{"compound": "bare Au(111)", "system": "surface Au atom (bonded to 9 Au, and to Si of the adsorbate; 0.1 Å above the adsorbate-free surface's top heavy atom) beside the adsorbed product of the step SiH4 → SiH3* + H*, coverage 0.86 per nm²", "method": "PBEsol ΔSCF on r2SCAN+rVV10 geometries", "remark": "its lab check passed, but had no case like this; the real surface's full reconstruction is left out; the product may have lower forms", "core-level Au 4f7/2 binding energy (from the Fermi level, calibrated to one measured line) [eV]": 84.22, "core-level Au 4f7/2 binding-energy shift (relative to the substrate's own line) [eV]": 0.28}